Calculated properties

compound; symmetry; case; functional; remark; specific surface energy [J/m^2]
Hf3MoRu2; P4/mmm; (110) slab, 11.4 Å thick film; HISS; doubtful: it includes the strain energy of another functional's geometry; 2.8
Bi2InSbTe6; Imm2; (010) slab, 6.3 Å thick film; BEEF-vdW; doubtful: it includes the strain energy of another functional's geometry; 0.2
PbF3; Fm-3m; (001) slab, 18.0 Å thick film; PBEsol; -; 0.2
Ru2Ni3Cu2; R-3m; (11-20) slab, 6.5 Å thick film; PBEsol; -; 2.5
BaIr8P4; I4/m; (110) slab, 22.0 Å thick film; HSE06; doubtful: it includes the strain energy of another functional's geometry; 2.0
Nb2W3Mo4; P-3m1; (11-20) slab, 6.7 Å thick film; PET-OMat-S (machine-learned potential); -; 2.9
Pt2ZnGa2; P4/mbm; (100) slab, 10.4 Å thick film; PET-OMat-S (machine-learned potential); -; 1.2
InGa2AlO6; R-3; (11-20) slab, 7.8 Å thick film; r2SCAN+D4; -; 1.6
La3Pd2Si2N3; I4/mmm; (100) slab, 7.7 Å thick film; r2SCAN+SOC; doubtful: it includes the strain energy of another functional's geometry; 1.2
Ti3Fe2Pd; P4/mmm; (110) slab, 6.1 Å thick film; r²SCAN; -; 2.4
Cs2Hg3Ge2S8; P-1; (110) slab, 8.0 Å thick film; r2SCAN+SOC; doubtful: it includes the strain energy of another functional's geometry; 0.2
NiAl6; R-3; (10-11) slab, 13.8 Å thick film; r²SCAN; -; 1.1
HfCrRuAl; F-43m; (110) slab, 15.4 Å thick film; MACE-MPA-0 (machine-learned potential); -; 1.7
Ag2Cu3; P4/mmm; (100) surface, 9.8 Å film; MACE-MPA-0 (machine-learned potential); -; 1.1
ZrTa2Nb3; P4/mmm; (110) slab, 9.3 Å thick film; r²SCAN; -; 2.1
PuRh3; Pm-3m; (111) slab, 11.4 Å thick film; LDA (VWN); doubtful: it includes the strain energy of another functional's geometry; 2.3
La2CuAl6Si4; R-3m; (10-11) slab, 10.8 Å thick film; HSEsol; doubtful: it includes the strain energy of another functional's geometry; 1.3
Ag2Sn3Se8; C2/m; (110) surface, 13.0 Å film; r²SCAN; -; 0.1
Mg5Rh6Bi; Cmmm; (010) surface, 19.8 Å film; HISS; doubtful: it includes the strain energy of another functional's geometry; 1.8
CsI4; P21/c; (001) slab, 15.3 Å thick film; PBEsol; -; 0.1
SnPtO4; Cmmm; (010) slab, 9.9 Å thick film; optB88-vdW; doubtful: it includes the strain energy of another functional's geometry; 1.2
Cs2Y2S3Te; P3m1; (11-20) surface, 6.2 Å film; HSE06; -; 0.5
Sn6SSe5; C2/m; (010) slab, 12.6 Å thick film; HISS; doubtful: it includes the strain energy of another functional's geometry; 0.0
Fe4Pt5Ni; P4/mmm; (110) slab, 7.6 Å thick film; PET-OMat-S (machine-learned potential); -; 2.2